Simulation summary

CsSrCl3 in P4/mbm by HSE => computed band gap 6.62 eV
ordered RuSn$_{0.5}$Si$_{0.5}$ in No. 123 by HSE => computed band gap 0.00 eV
BaCu6Sn2 in P4/mmm by HSE => computed band gap 0.00 eV
ZnSn(SO$_{4}$)$_{3}$ in No. 161 by HSE => computed band gap 4.59 eV
RbHgAuSe$_{2}$ in No. 13 by HSE => computed band gap 1.94 eV
Cs$_{6}$PbS$_{4}$ in No. 186 by HSE => computed band gap 2.51 eV
Cs$_{3}$Hg$_{2}$Cl$_{7}$ in No. 139 by HSE => computed band gap 1.55 eV
NaSrInAs2 in C2/m by HSE => computed band gap 0.84 eV